First-principles data

| Formula | Space group | Functional | Energy of formation [eV per atom] |
|---|---|---|---|
| RhCoNi2Pt2 | Cm | MACE-MPA-0 (machine-learned potential) | 0.00 |
| AuLi2 | #62 | PBEsol | -0.43 |